Computed values

At the WC level, Mg$_{2}$Si$_{2}$Y (P4/mmm, #123) shows a density of states within about 0.2 eV of the Fermi level of 0.359 states/eV per atom. According to PBEsol, La2YAlO6 (R-3) has an elastic constant C13 of 90.48 GPa, an elastic constant C33 of 251.5 GPa, an elastic constant C44 of 38.82 GPa, a Poisson's ratio (Hill average) of 0.350, a longitudinal speed of sound in a polycrystal of 5.942 km/s and a transverse speed of sound in a polycrystal of 2.856 km/s. According to PBEsol, YTi2N3 (I4/mmm) has a density of states within about 0.2 eV of the Fermi level of 0.400 states/eV per atom, a shear modulus (Hill average) of 155.4 GPa, a Young's modulus (Hill average) of 378.8 GPa, an elastic constant C11 of 418.6 GPa, an elastic constant C12 of 152.6 GPa and an elastic constant C13 of 104.9 GPa. At the LDA level, AuB$_{4}$Ba$_{2}$Ir$_{2}$Rh (C222, #21) shows a volume of 17 Å³ per atom.